Calculated properties

| compound | space group | functional | remark | enthalpy of mixing ΔH_mix from the P3221 end members SiO2 and GeO2 [meV per atom] |
|---|---|---|---|---|
| Si2GeO6 | No. 5 | WC | doubtful: it includes the strain energy of another functional's geometry | 10.67 |